| Compound | Symmetry | Case | Functional | Remark | Result |
|---|---|---|---|---|---|
| monolayer CdCl2 on monolayer HfSe2 (parallel, AbC AbC → AbC BcA sliding) | - | sites lettered from the bottom, anions in capitals, strained to a common lattice | DFT-LDA | not checked against measurements; the LDA lacks long-range dispersion | Eb (AbC AbC) 8.95 meV/Å² |
| RuCp2 adsorbed on amorphous Ta2O5 with 4.7 OH per nm² | - | coverage 0.79 per nm², intact | r2SCAN+rVV10 | one small patch, and a learned potential made the glass; the surface is metastable, as it has a lower form | total Bader charge summed over the adsorbate atoms, net of nuclear charge 0.07 e; change in vacuum level on adsorption -0.21 eV |
| corundum (Al2O3) | - | gallium-copper pair (Ga_{Al}–Cu_{i}), charge +2, spin 1/2, about C1 symmetry, nucleus: Ga with 6 O at 1.86 to 2.17 Å, part of the defect, 3.76 Å from the atom with the most spin | HSE | the isotropic part lacks core polarization | smallest-magnitude principal value of the ⁶⁹Ga hyperfine tensor 3.82 MHz; ⁶⁹Ga principal hyperfine coupling constant (second largest in magnitude) 4.02 MHz; principal value of A(⁶⁹Ga) with the greatest magnitude 7.77 MHz |
| ZrSiO4 | I41/amd | La on Zr's site next to P on Si's site, charge -2 | r²SCAN | - | Bader atomic charge at a single Zr site (distance to defect centre: 4.3 Å) 2.69 e; mean net Bader charge of 2 oxygen atoms located 4.6 Å from the center of the defect (algebraically lower of 2 site types there) -1.50 e; Bader charge of one O atom 4.6 Å from the defect center (higher value of the 2 types at that distance) -1.45 e |
| reaction Al(CH3CH(CH2)CH3)(Cp)* → Al(Cp)* + CH3CH(CH2)CH3* on Al-terminated γ-TiAl(110) | - | - | optB88-vdW//rev-vdW-DF2 | the same calculation in rev-vdW-DF2 missed its lab check; no saddle, as the path falls straight to the products | barrier along the proposed path, relative to the adsorbed reactant 0.15 eV |
| an O vacancy with added S near the interface of amorphous Al2O3 on β-Ga2O3(-201) | - | 1.1 Å into the amorphous Al2O3 from interface 1 | HISS | one site in one model; shallow levels aren't counted; the passivant doesn't stay bonded at the defect; includes a wider rearrangement of the stack; a more oxidized form may be more stable; its depth differs with its charge | most stable charge state q with Fermi level at the valence-band maximum of β-Ga2O3 6 e; stable charge state at EF = CBM of β-Ga2O3 0.00 e |
| an N dangling bond (backed by two Ga and one Al) with Se in place of the N near the interface of Si3N4 on the polar faces of Al0.25Ga0.75N | - | 1.1 Å into the Al0.25Ga0.75N from interface 2, the N face, (000-1), of Al0.25Ga0.75N against Si3N4 | HISS | one site in one model; a metastable level in HSE06; the carrier is trapped on other atoms nearby; the same calculation in HSE06 missed its lab check | -1/-2 CTL relative to the Al0.25Ga0.75N VBM 4.17 eV |
| diamond(100)-(2×1) surface whose dimer atoms each carry one F | - | etch step F(g) → F (on the site's own C), with the surface's C-C parted (the first reaction of F• near the C-C back bond of (*C)2(*CF)CF), 1.01 nm² cell | HSE06-D3(BJ)//r2SCAN+rVV10 with a ωB97M-V cluster correction | r2SCAN+rVV10 missed its lab check on barriers; another bond may react more easily; semilocal DFT tends to lower or remove radicals' barriers | Ea from the adsorbed state 2.87 eV; energy of the transition state relative to the isolated reactants 2.86 eV; reverse barrier 1.31 eV |
| amorphous indium gallium zinc oxide with an atomic ratio of In:Ga:Zn = 1:3:6 | - | O atom (bonded to 2 Ga and 1 Zn at 1.85 to 1.96 Å), defect-free, quenched sample 5 | HSE06 on r2SCAN geometries | such values missed their lab check; a learned potential made the glass | NQCC C_Q for ¹⁷O 4.65 MHz |
| amorphous In-Ga mixed oxide with a molar In-to-Ga ratio of 1:1 | - | O atom (bonded to 1 In and 2 Ga; 3.15 Å from the defect) at an O vacancy (charge +2; the missing O was bonded to 2 In and 1 Ga; nearest metals In at 2.1 Å, In at 2.7 Å, Ga at 3.0 Å, Ga at 3.0 Å and Ga at 3.2 Å) | r²SCAN | such values missed their lab check; a learned potential made the glass; includes a lasting rearrangement of the glass | NQCC C_Q for ¹⁷O -4.90 MHz; EFG asymmetry parameter η 0.84 |
| Ta2N | P-31m | Os on N's site, the lowest of the inequivalent sites, rich limits set by the pure elements or spontaneous vacancies, ignoring other compounds | r²SCAN | not checked against measurements | Os impurity formation energy in the Ta-rich limit, referenced to bulk Os 5.03 eV; Os impurity formation energy in the N-rich limit, referenced to bulk Os 8.12 eV |
| amorphous indium gallium zinc oxide with an atomic ratio of In:Ga:Zn = 2:1:3 | - | In atom (bonded to 5 O; 2.96 Å from the defect) at an O vacancy with one H 3.7 Å away (charge +1; as H on metal; the missing O was bonded to 3 In and 2 Zn; the metals nearest to the vacant site are Zn at 2.2 Å, In at 2.2 Å, In at 2.3 Å, In at 2.5 Å and Zn at 2.5 Å) | r²SCAN | such values missed their lab check, which had only other elements; a learned potential made the glass | ¹¹⁵In C_Q 147 MHz; EFG asymmetry parameter η 0.15 |
| low-density a-InGaZnO4 (ρ = 5.24 g/cm³) | - | In atom (with a share of the trapped electrons; neighbours O at 2.14, 2.14, 2.14 and 2.61 Å; nearest metal In at 2.86 Å; 1.62 Å from the defect) at an O vacancy with one H 2.6 Å away (charge -1; as H on metal; the missing O was bonded to 2 In and 2 Zn; the metals nearest to the vacant site are In at 1.6 Å, In at 2.0 Å, Zn at 2.2 Å, Zn at 2.3 Å and Ga at 3.4 Å) | r²SCAN | such values missed their lab check, which had only other elements; a learned potential made the glass; metals trap two of the electrons, and in HSE06 such forms are almost never as stable as charge +1 | ¹¹⁵In C_Q -337 MHz; EFG asymmetry parameter η 0.39 |
| MoP | P-6m2 | Be on P's site, rich limits set by the pure elements or spontaneous vacancies, ignoring other compounds | PBEsol on r2SCAN geometries | not checked against measurements | Be impurity formation energy in the Mo-rich limit, referenced to bulk Be 0.11 eV; Be impurity formation energy in the P-rich limit, referenced to bulk Be 1.64 eV |
| aqueous conversion of [TeO2(H3SiO4)(OH)3]²⁻ (octahedral, singlet, ligand bound by 1 O, protonated at O ×3) to [TeO3(H3SiO4)(OH)]²⁻ (trigonal bipyramidal, singlet, ligand bound by 1 O, protonated at O ×3) | - | balanced by liquid water; ligand, in any protonation state: silicate | ωB97M-V/SMD//B3LYP-D4 with no outer waters | not checked against measurements | ΔG° at 25 °C 8.1 kJ mol⁻¹ |
| beta-Ga2O3 | C2/m, #12 | sulfur-vacancy pair (S_{O}–V_{Ga}), on the Ga site with 4 O neighbours at a mean 1.84 Å and the O site with 3 Ga neighbours at a mean 1.87 Å, net spin 0 μB at charge +3 and 1 μB at charge +2 | HSE | it has rearranged away from the named sites; the same atoms are lower as another defect; one charge is never the lowest (negative U); from an extrapolated curve; such values missed their lab check | Franck–Condon energy EFC in final charge state +2, from the ground-state geometry of initial charge state +3 1.69 eV |
| As dangling bond (back-bonds to one As, one Ga and one In) near Al2O3 on In0.5Ga0.5As(001) with an As-terminated surface | - | 1.4 Å into the In0.5Ga0.5As from interface 2, the lower As-terminated (001) face of In0.5Ga0.5As against Al2O3, total charge -1, reaction: As-H → H in one of that atom's back bonds | r²SCAN | one path at one site in one model; an end point may not be fully relaxed; not checked against measurements | energy of the final state relative to the neutral passivated site alone and an electron at the conduction edge of In0.5Ga0.5As 1.2 eV |
| GaN(10-10), with one NH2 on each top Ga and one H on each top N | - | reaction N-GaMe2* + NH3 + NH3 → N-GaMe(NH2)* + CH4 + NH3 (co-reactant's ligand exchange; following N-H* + GaMe3 → N-GaMe2* + CH4; the grafted Ga is bonded to one N and one NH2 of the surface), 0.99 nm² cell | transition-state theory on HSE06-D3(BJ)//r2SCAN+rVV10 | r2SCAN+rVV10 missed its lab check on barriers; a higher saddle may lie on the way; a lower path may exist | log10 of the rate constant (s⁻¹) for reaction from the adsorbed state at 100 °C -21.2; log10 of the rate constant (s⁻¹) for reaction from the adsorbed state at 200 °C -14.3; log10 of the rate constant (s⁻¹) for reaction from the adsorbed state at 300 °C -9.9; log10 of the rate constant (s⁻¹) for reaction from the adsorbed state at 400 °C -6.8 |
| Ca-Zr co-doped h-BN-like AlN (8.33% Ca, 8.33% Zr of cation sites), constrained to be planar | - | clamped to the wurtzite phase's (0001) plane at -3% biaxial strain, one quasi-random Al40Ca4Zr4N48 cell | r2SCAN+rVV10 | - | N effective coordination number 3.2; mean bond distance of N to its bonded neighbours 1.815 Å |
| CH3CH(CH3)NCHCH3* → CH3CH(CH3)NCCH3* + H* on the Al-terminated Ni2Al3(10-11) surface | - | - | optB88-vdW//rev-vdW-DF2 | not checked against measurements | surface reaction energy ΔE, each adsorbate in its own cell -0.01 eV |
| calcium fluoride (CaF2) | Fm-3m, #225 | selenium at the fluorine position, with the pure elements as reservoirs | HSE | an unsure finite-size correction; not checked against measurements | formation energy (charge +5, Fermi level at VBM) -5.15 eV |
| antipolar Pbca-HfO2 with 6.25% of the host cations replaced by yttrium and 1.56% of the oxygen sites left vacant to compensate | - | clamped to the polar phase's (111) plane at +2% biaxial strain, in its own lowest orientation, one quasi-random Hf30Y2O63 cell | r2SCAN+rVV10 | - | cell volume normalised by the number of cation sites 34.17 Å3; σ∥ (mean in-plane stress, tensile positive) 7.5 GPa |
| third transition state in the aqueous cleavage of the Si-Si bond of Si(SiH3)3-SiH3 (a cluster model of silicon) by OH⁻ with N(CH3)4⁺ | - | 3 further explicit waters, etchant at 1 mol/L, its parts already together, associative path; at this point: H transfer | ωB97M-V/SMD//B3LYP-D4 | - | Wiberg bond index (WBI) for the Si-Si bond to the departing group 0.03; partial charge on the central Si from IAO population analysis 0.50 e; intrinsic atomic orbital (IAO) charge of the departing silicon -0.09 e |
| SiO2 on a Si(001) substrate (model #3) | - | Si dangling bond (backed by three Si, a centre of the Pb family) with added O near the interface, 0.9 Å into the Si from interface 1 | HISS | one site in one model; shallow levels aren't counted; a lower structure may be missing; the passivant also bonds to other atoms; includes a wider rearrangement of the stack; its rebonding leaves an atom further out short of a bond | preferred charge state for a Fermi level at the Si valence-band edge 1 e; stable charge state with the Fermi level at the conduction band minimum of Si 0.00 e |
| the gas-phase ligand exchange Ru(C2H5)Cp(CO)2 + TiCl4 → RuCpCl(CO)2 + Ti(C2H5)Cl3 | - | - | PW6B95-D3(BJ)//ωB97X-D3(BJ) | not checked against measurements | activation enthalpy at 298 K relative to the separated reactants on the singlet surface 116.6 kJ mol⁻¹ |
| aluminum nitride (AlN) | - | arsenic at the nitrogen position, net spin 1 μB at charge +1 and 0 μB at charge 0 | HISS | such values missed their lab check | PL FWHM (0 K, electron capture, initial charge +1) 0.57 eV; 0 K emission peak width (FWHM) for capture of a VBM hole by the 0 charge state 0.51 eV |
| Si0.5Ge0.5(100)-(2×1), with one Cl on each dimer atom | - | etch step Cl(g) → Cl (on the site's own Ge), with none of the surface's bonds parted, though Ge-Ge is stretched to 3.0 Å (the first reaction of Cl• near the Ge-Si dimer bond of (*Ge)2(*SiCl)GeCl), at a site where one Ge atom starts bonded to Cl at 2.16, Ge at 2.44, Ge at 2.45, Si at 2.47 Å, 1.22 nm² cell | r2SCAN+rVV10 | a structure isn't fully relaxed; its electronic state is in doubt; one random arrangement of the alloy; without the halogen atom's spin-orbit coupling | zero-point vibrational energy correction to the reaction energy, separated reactants to product 0.02 eV |
| cubic Y2O3 | - | calcium-vacancy pair (Ca_{Y}–V_{O}), in its lowest form at each charge | HSE | not checked against measurements | (+/0) CTL above the VBM 3.47 eV; pressure coefficient of the (+1/0) transition level relative to the valence band maximum -7 meV/GPa; pressure coefficient of the (+1/0) transition level relative to the conduction band, as depth below the CBM 36 meV/GPa |
| subsurface H_i at the N-terminated ε-TaN(10-11) surface | - | the most weakly bound atom of an adsorbed layer of 9.5 H atoms/nm² (8 per cell), with the others left on the surface, most stable site up to 2.15 Å deep | rev-vdW-DF2 | this method missed its lab check on pure metals | E_rel with respect to H_ads 0.83 eV |
| elementary step CH3CO* → CH2CO* + H* at the Al/Ru-terminated (110) surface of RuAl | - | - | r2SCAN+rVV10//rev-vdW-DF2 | the same calculation in rev-vdW-DF2 missed its lab check; the slab's lower magnetic state isn't used | activation barrier relative to the adsorbed reactant 0.49 eV |
| orthorhombic Pca2₁ ZrO2 | - | (011) film at +1% biaxial strain, uniform polarization reversal with the polar and spacer layers swapping roles | HSE06 on r2SCAN+rVV10 geometries | - | calculated band-gap energy (at the transition state) 5.86 eV |
| cubic ZnS (F-43m) doped with Al on 6.25% of the Zn sites (1.6×10²¹ cm⁻³) | - | periodic array of neutral dopants, at the undoped r2SCAN lattice, no spin-orbit coupling | HSE06 on r2SCAN geometries | this method missed its lab check | calculated carrier-induced bandgap shift at matched electron density (undoped host, uniform neutralising background) -0.174 eV |